crystal	space group	functional	remark	alloy formation enthalpy from the Cc parent compounds In2GaAs3 and Al2GaAs3 [meV per atom]
Al3InGa2As6	P1	PBEsol+D3(BJ)	doubtful: it includes the strain energy of another functional's geometry	3.045
AlInGaAs3	P1	LAK	doubtful: it includes the strain energy of another functional's geometry	5.926